Simulation summary

1. W (single atom) / free-standing 1L h-BN with divacancy, at the first-order saddle point of the penetration path: r²SCAN+rVV10 deformation energy of the sheet 2.19 eV